Computed values

DFT-r2SCAN gives ScMg2Ni (P4mm, tetragonal) a volume of 18.9 Å^3/atom.
DFT-HSE06 gives AgGePH3I3 (Cc, monoclinic) (carriers: holes) a smallest principal hole effective mass (HSE06) of 0.49 m₀, a mh* in the heaviest direction (HSE06) of 0.82 m₀, an assured DOS mass md* for holes from HSE06 of 0.60 m₀, a valence band complexity factor Nv*K* from HSE06 of 0.9, an assured valence-band Fermi surface complexity factor Nv*K* from HSE06 of 0.9 and a smallest HSE06-calculated vertical energy distance from the hole band to the next band near the VB edge of 0.21 eV.
DFT-r2SCAN gives Li4Sr3CaGa3AlN8 (Pm, monoclinic) a volume of 12.6 Å^3/atom.
r2SCAN+rVV10 gives Na2Si2Se5 (Cmcm, orthorhombic) a volume of 26.3 Å^3/atom.
DFT-r2SCAN gives Ag5CuV2O8 (P1, triclinic) a magnetic moment of 0.00 μB per atom.
DFT-r2SCAN predicts that BaTiO2(O2) (P4bm, tetragonal) has a magnetic moment of 0.00 μB per atom.
DFT-r2SCAN gives AcWN3 (R3m) a shear modulus G of 77 GPa and a Young's modulus of 200 GPa.
DFT-HSE06 gives GdAg7V8O8F32 (P1, triclinic) a theoretical Eg of 0.55 eV.